First-principles data

When H_i-Vac_Nb in niobium disilicide (space group P6222) is calculated with DFT (r2SCAN) (remark: not checked against measurements), the formation energy relative to that of H's most stable site (extreme Nb-rich limit, where a native defect costs no energy) is 4.21 eV, the formation energy relative to that of H's most stable site (extreme Si-rich limit, where a native defect costs no energy) is 0.00 eV and the formation energy relative to that of H's most stable site (chemical potentials midway between their two extremes) is 1.94 eV. When interstitial H next to a vacancy of Ti in TiSi (space group Pnma) is calculated with DFT-PBEsol (remark: not checked against measurements), the formation energy relative to that of H's most stable site (extreme Ti-rich limit, where a native defect costs no energy) is 4.15 eV, the formation energy relative to that of H's most stable site (extreme Si-rich limit, where a native defect costs no energy) is 0.47 eV and the formation energy relative to that of H's most stable site (chemical potentials midway between their two extremes) is 2.14 eV.